Computed values

* β-Si<sub>3</sub>N<sub>4</sub>, N monovacancy paired with C on the Si site (VN–CSi), on the N site with 3 Si neighbours at a mean 1.74 Å, net spin 1 μB at charge -2 and 0 μB at charge -3, in a metastable form at charge -2: HISS (remark: it has rearranged away from the named sites; the same atoms are lower as another defect; such values missed their lab check) vertical optical emission energy, conduction band to defect, charge -2 before capture 1.20 eV, vertical optical transition energy for electron ionization at q = -3 3.74 eV, E<sub>em</sub> for hole capture at q = -3 (vertical, if radiative) 2.88 eV, optical ionization energy (vertical) for hole detrapping from charge -2 5.43 eV
* α-quartz SiO2 [P3221], B on Si's site next to interstitial Cu, net spin 1 μB at charge +1 and 0 μB at charge 0: HISS (remark: such values missed their lab check) vertical optical emission energy, conduction band to defect, charge +1 before capture 4.30 eV, vertical optical transition energy for electron ionization at q = 0 6.95 eV, E<sub>em</sub> for hole capture at q = 0 (vertical, if radiative) 2.02 eV, optical ionization energy (vertical) for hole detrapping from charge +1 4.68 eV